Within DFT-HSE06, C on Si's site near the interface of SiO2 on 4H-SiC(1-100) (0.3 Å into the amorphous SiO2 from interface 1, at a site bonded to 1 C + 3 O) (remark: one site in one model; this method missed its lab check) is found to have an effective U for charge state +1 of -0.12 eV.

Within HISS, interstitial Cu near the interface of SiO2 on Si3N4 (0.5 Å into the amorphous SiO2 from interface 2, bonded to 2 N + 2 O at charge +2, bonded to 1 N + 1 O + 2 Si at charge -1) (remark: one site in one model; its depth differs with its charge; the same calculation in HSE06 missed its lab check) is found to have an effective U for charge state +1 of 4.24 eV.

Within HISS, an In vacancy near the interface of pseudomorphic In0.5Ga0.5As on InP(001) (2.2 Å into the In0.5Ga0.5As from interface 1, at a site bonded to 4 As) (remark: one site in one model; a nearby site is lower; a lower state of another sort isn't counted; a broken-symmetry spin state; the same calculation in HSE06 missed its lab check) is found to have an effective U for charge state -2 of 0.06 eV.

Ga vacancy near the interface of coherently strained Al0.25Ga0.75N on GaN(0001) (6.1 Å into the Al0.25Ga0.75N from interface 2, the N face, (000-1), of GaN against Al0.25Ga0.75N, at a site bonded to 4 N) was studied in TASK (remark: one site in one model; the defect moves or rebonds away from this site; includes a wider rearrangement of the stack; not converged with the cell's size; a broken-symmetry spin state; the same calculation in HSE06 missed its lab check), where its effective U for charge state +2 equals -0.83 eV.

Within DFT-r2SCAN, a vacancy on the Si site near the interface of SiO2 and relaxed Si0.75Ge0.25 (001) (7.9 Å into the Si0.75Ge0.25 from interface 1, at a site bonded to 1 Ge + 3 Si) (remark: one site in one model; the defect moves or rebonds away from this site; the same calculation in HSE06 missed its lab check) is found to have an effective U for charge state 0 of 0.38 eV and an effective U for charge state -1 of 0.28 eV.

Within HSE06 (relaxed in HSE06), interstitial O2 in amorphous Ga-Zn-O (Ga:Zn = 1:1) (at a site beside a void where it rests at charge 0 as a triplet O2 molecule, with O bonded to Zn at 2.36 Å, and O bonded to no metal) (remark: a learned potential made the glass; not checked against measurements, and a related check on crystals missed; one site in one model) is found to have an effective two-electron correlation energy (U_eff) of 0.26 eV.

a Si vacancy defect near the (001) Si/Al2O3 interface (0.4 Å into the Si from interface 2, the lower (001) face of Si against Al2O3, at a site bonded to 2 O + 2 Si) was studied in DFT-r2SCAN (remark: one site in one model; includes a wider rearrangement of the stack; not converged with the cell's size; the same calculation in HSE06 missed its lab check), where its effective U for charge state -1 equals 0.40 eV.

Within DFT-HSE06, V_Ga near the Si3N4/Al0.25Ga0.75N interface on the polar faces of Al0.25Ga0.75N (3.2 Å into the Al0.25Ga0.75N from interface 1, the metal face, (0001), of Al0.25Ga0.75N against Si3N4, at a site bonded to 4 N) (remark: one site in one model; the defect moves or rebonds away from this site; includes a wider rearrangement of the stack; this method missed its lab check) is found to have an effective U for charge state +3 of 0.98 eV.

Within DFT-r2SCAN, a Ga vacancy near the In0.5Ga0.5As(110)/Al2O3 interface (9.1 Å into the In0.5Ga0.5As from interface 2, the lower (110) face of In0.5Ga0.5As against Al2O3, at a site bonded to 4 As) (remark: one site in one model; the defect moves or rebonds away from this site; the same calculation in HSE06 missed its lab check) is found to have an effective U for charge state +2 of -0.47 eV, an effective U for charge state +1 of 1.21 eV, an effective U for charge state 0 of -0.33 eV and an effective U for charge state -1 of -0.18 eV.

Within DD-PBE0, interstitial O in amorphous In-Zn oxide (In:Zn = 2:1) (at a site where it rests at charge 0 as a peroxide ion, with O bonded to In at 2.26 Å, In at 2.31 Å, In at 2.34 Å, and O bonded to In at 2.22 Å, In at 2.33 Å, Zn at 2.47 Å) (remark: a learned potential made the glass; not checked against measurements, and a related check on crystals missed; a single hole may be bound too weakly; one site in one model; includes a lasting rearrangement of the glass) is found to have an effective two-electron correlation energy (U_eff) of -0.71 eV.

Within HISS, an O vacancy near the interface of orthorhombic HfO2(100) on amorphous Al2O3 (1.3 Å into the amorphous Al2O3 from interface 1, at a site bonded to 3 Al) (remark: one site in one model; includes a wider rearrangement of the stack; not converged with the cell's size; a lower structure may be missing; the same calculation in HSE06 missed its lab check) is found to have an effective U for charge state +1 of -1.23 eV.

Within DFT-r2SCAN, substitutional Zn on an Hf site near the amorphous HfO2/amorphous InGa3Zn2O8 interface (1.7 Å into the amorphous HfO2 from interface 1, at a site bonded to 6 O) (remark: one site in one model; involves a charge at which the stack's own anions bond to each other; not converged with the cell's size; the same calculation in HSE06 missed its lab check) is found to have an effective U for charge state -1 of -0.64 eV.

Within DFT-HSE06, interstitial H near the interface of HfO2/SiO2 on Si(001) (model 2) (0.6 Å into the Si from interface 4, the lower (001) face of Si against SiO2, bonded to 1 O at charge +1, bonded to 1 Hf + 1 Si at charge -1) (remark: one site in one model; its depth differs with its charge; this method missed its lab check) is found to have an effective U for charge state 0 of -1.61 eV.

Within HISS, O_i defect in amorphous In-Ga-Zn oxide, cation ratio In:Ga:Zn = 3:2:1 (at a site where it rests at charge 0 as a peroxide ion, with O bonded to Ga at 1.88 Å, In at 2.26 Å, and O bonded to In at 2.10 Å, In at 2.24 Å) (remark: a learned potential made the glass; not checked against measurements, and a related check on crystals missed; a single hole may be bound too weakly; one site in one model) is found to have an effective two-electron correlation energy (U_eff) of -1.90 eV.

an O interstitial defect near the Al2O3–GaN(0001) interface (0.0 Å into the GaN from interface 2, the N face, (000-1), of GaN against Al2O3, bonded to 3 Ga at charge +2, bonded to 3 Al at charge -2) was studied in HISS (remark: one site in one model; not converged with the cell's size; its depth differs with its charge; the same calculation in HSE06 missed its lab check), where its effective U for charge state -1 equals -1.40 eV.

Within HISS, nitrogen vacancy (V_N) in the vicinity of the SiO2/GaN(1-100) interface (6.2 Å into the GaN from interface 1, at a site bonded to 4 Ga) (remark: one site in one model; the same calculation in HSE06 missed its lab check) is found to have an effective U for charge state +2 of -0.03 eV, an effective U for charge state +1 of 2.64 eV and an effective U for charge state 0 of 0.14 eV.